hybrid DFT (HSE06) gives Ga substituting for In (site 1 of 2) in BaIn2O4 (P21/m) (1 in 8) (remark: doubtful: it includes the strain energy of another functional's geometry) a substitutional energy of -0.26 eV.
DFT (r2SCAN) predicts that HfZrPt2 (P4mm) has a c33 of 221.5 GPa, a c44 of 36.17 GPa, a Poisson's ratio (Hill) of 0.353, an isotropic aggregate VP of 3.785 km s⁻¹, a vt (polycrystal) of 1.805 km s⁻¹ and a Debye temperature from elastic constants of 226.0 K.
DFT (r2SCAN) predicts that a (10-10) slab of yttrium monoxide (R-3m, rhombohedral) (d_slab = 10.3 Å) has an E_vac − EF of 3.01 eV.
HISS+SOC gives the (11-20) surface of LaAlWO6 (P312) (10.1 Å film) an EA of 3.61 eV.
DFT-PBEsol gives H_i⁰ in HgMgTe2 (P-4m2, tetragonal) (32-atom simulation cell, with respect to the elemental phases) (remark: doubtful) a defect formation energy of 1.15 eV.
SevenNet-l3i5 (machine-learned potential) predicts that Ir_Y⁰ in Zn4IrY (F-43m, cubic) (24-atom simulation cell, with respect to the elemental phases) has a defect formation energy of 1.88 eV.
DFT-PBEsol gives a (100) slab of SnPd2P (Pnma, orthorhombic) (d_slab = 13.8 Å) an E_vac − EF of 4.37 eV.
PBEsol+DMFT gives Ta3NbP8 (P1) a calculated energy band gap of 0.00 eV.